{"formula": "In1 Pd4 Sn3 Sr2", "sg": "P-4m2", "xc": "r2SCAN", "D(EF) with spin-orbit interaction [per eV per atom]": 0.51}